First-principles data

compound, case, theory, remark, result
non-crystalline HfOF2, "ligand transfer F* + AlCl(CH3)2 → CH3* + AlFCl(CH3), which hands CH3 to a top Hf atom (originally bonded to 6 F), cell area 1.39 nm²", transition-state theory on RPBE//r2SCAN+rVV10, r2SCAN+rVV10 missed its lab check on barriers; a higher saddle may lie on the way; a lower path may exist; one site of one small amorphous model; the barrier may be largely the molecule's release from another site; the products lie above the transition state, "log10 of the reaction rate per free site (s⁻¹) from the gas at 1 Torr and 350 °C -7.8; log10 k_ads→TS (s⁻¹) at 150 °C, adsorbed state as reactant -2.2; log10 k_ads→TS (s⁻¹) at 250 °C, adsorbed state as reactant 0.5; log10 k_ads→TS (s⁻¹) at 350 °C, adsorbed state as reactant 2.3"
bare Pd(111), "etch step NF3(g) → F (on 3 Pd) + NF2 (on 1 Pd) (NF3 breaking its N-F bond), 1.05 nm² cell", transition-state theory on r2SCAN+rVV10, not checked against measurements; r2SCAN+rVV10's magnetism here may be an artefact, "log10 of the reaction rate per free site (s⁻¹) from the gas at 1 Torr and 250 °C 4.4; log10 of the reaction rate per free site (s⁻¹) from the gas at 1 Torr and 600 °C 3.8; log10 k_ads→TS (s⁻¹) at 25 °C, adsorbed state as reactant 10.3; log10 k_ads→TS (s⁻¹) at 250 °C, adsorbed state as reactant 11.4; log10 k_ads→TS (s⁻¹) at 600 °C, adsorbed state as reactant 12.0"